First-principles data

r²SCAN gives BaCuSe2 [I4/mmm] a cell volume per atom of 25.8 Å3/atom.